Si$_{36}$F$_{8}$O$_{68}$ model of FSG (SiOF) containing 7 atom % F, reaction Si-O + H2S → Si-SH + H-O of one molecule with one Si-O bond, TS for attack on Si with 4 O ligands, at one bond of length 1.63 Å selected for a low transition state, leaving O attached to 2 Si at 132° relative to the bond | r2SCAN+rVV10 (remark: the glass is a bond-switching model; the highest of 2 saddles) | Si–O distance for the scissile bond (attacked to departing atom) 2.35 angstrom | interatomic distance from the attacked Si center to the S of the reacting molecule 2.21 angstrom | separation of the migrating hydrogen from the molecule-derived sulfur 2.45 angstrom | O(leaving)–H(transferred) distance 0.97 angstrom
BPSG with an atomic ratio B:P:Si = 3:2:14 (modeled as Si$_{28}$B$_{6}$P$_{4}$O$_{75}$), reaction Si-O + HCl → Si-Cl + H-O of one molecule with one Si-O bond, at one 1.6 Å bond picked for a low product, with the attacked Si bonded to 4 O, and the leaving O to 1 B and 1 Si at an angle of 140° to the bond, at the transition state | r2SCAN+rVV10 (remark: the glass is a bond-switching model) | Si–O distance for the scissile bond (attacked to departing atom) 1.87 angstrom | interatomic distance from the attacked Si center to the Cl of the reacting molecule 2.46 angstrom | separation of the migrating hydrogen from the molecule-derived chlorine 1.88 angstrom | O(leaving)–H(transferred) distance 1.01 angstrom